## hexagonal CrHfN2 (space group P-6, #174), cell parameters taken from HfMoN2
r²SCAN results
N(E) within ~0.4 eV of E_F: 0.491 states/eV per atom